First-principles data

Calculations on Fe2VAl in I-4m2 with DFT (r2SCAN) yield a density of 6.11 g/cm³, a ΔE vs. competing phases of 131 meV atom⁻¹, a cohesive energy of 4.53 eV per atom and a DOS(EF) of 0.68 per eV per atom.
Calculations on orthorhombic PaOs2 in C222_1, no. 20 with DFT (r2SCAN) yield a density of 18.95 g/cm³, a ΔE vs. competing phases of 13 meV atom⁻¹, a cohesive energy of 7.85 eV per atom and a DOS(EF) of 1.16 per eV per atom.
Calculations on monoclinic Ti3Ru3AsP2 in Cm, no. 8 with r2SCAN+rVV10 yield a density of 7.77 g/cm³, a ΔE vs. competing phases of -5 meV atom⁻¹, a cohesive energy of 6.03 eV per atom and a DOS(EF) of 0.70 per eV per atom.
Calculations on orthorhombic Cs3TaTe4 in Pnma, no. 62 with r2SCAN+rVV10 yield a density of 4.94 g/cm³, a ΔE vs. competing phases of -95 meV atom⁻¹ and a cohesive energy of 3.63 eV per atom.
Calculations on InNb2O6 in C2/m with DFT (r2SCAN) yield a density of 5.41 g/cm³, a ΔE vs. competing phases of 108 meV atom⁻¹, a cohesive energy of 6.08 eV per atom and a DOS(EF) of 0.34 per eV per atom.
With DFT (r2SCAN), we obtain for Cs3Cu2NbTe4I2 in I-42m a density of 3.95 g/cm³, a ΔE vs. competing phases of 111 meV atom⁻¹ and a cohesive energy of 3.21 eV per atom.
Calculations on tetragonal BeTeO4 in I-4, no. 82 with DFT (r2SCAN) yield a density of 3.75 g/cm³ and a cohesive energy of 4.38 eV per atom.
With DFT (r2SCAN), we obtain for hexagonal TiSn in P6_3/mmc, no. 194 a density of 6.22 g/cm³, a ΔE vs. competing phases of 219 meV atom⁻¹, a cohesive energy of 4.12 eV per atom and a DOS(EF) of 0.45 per eV per atom.
With DFT-PBEsol, we obtain for rock-salt LuTe a density of 9.54 g/cm³, a ΔE vs. competing phases of 57 meV atom⁻¹ and a DOS(EF) of 0.55 per eV per atom.
With DFT (r2SCAN), we obtain for tetragonal AcMg2Si2 in P4/mmm, no. 123 a density of 4.80 g/cm³, a cohesive energy of 3.74 eV per atom and a DOS(EF) of 0.296 per eV per atom.
Calculations on monoclinic CuAuGa2Te4 in Pc, no. 7 with DFT (r2SCAN) yield a density of 6.62 g/cm³, a ΔE vs. competing phases of 24 meV atom⁻¹ and a cohesive energy of 3.05 eV per atom.
Calculations on rhombohedral ZrTiCN in R3m, no. 160 with DFT (r2SCAN) yield a density of 6.11 g/cm³, a ΔE vs. competing phases of 69 meV atom⁻¹, a cohesive energy of 7.15 eV per atom and a DOS(EF) of 0.30 per eV per atom.
With DFT (r2SCAN), we obtain for La2Ti5O13 in C2 a density of 5.10 g/cm³, a ΔE vs. competing phases of 92 meV atom⁻¹ and a cohesive energy of 6.82 eV per atom.
Calculations on tetragonal CsSrLaNi6P6 in P4/nmm, no. 129 with DFT (r2SCAN) yield a density of 5.53 g/cm³, a ΔE vs. competing phases of 36 meV atom⁻¹, a cohesive energy of 4.47 eV per atom and a DOS(EF) of 0.56 per eV per atom.
Calculations on hexagonal KLiBa2Ir2O9 in P6_3/mmc, no. 194 with DFT (r2SCAN) yield a density of 6.64 g/cm³ and a cohesive energy of 4.79 eV per atom.
Calculations on tetragonal LiPd2Ga in I4/mmm, no. 139 with DFT (r2SCAN) yield a density of 8.89 g/cm³, a cohesive energy of 3.86 eV per atom and a DOS(EF) of 0.217 per eV per atom.